First-principles data

compound  space group  theory  ΔHf [eV per atom]
SmRb3F6  P21/c  DFT-r2SCAN  -3.52
Ti2Hf  P6/mmm  revTPSS  -0.01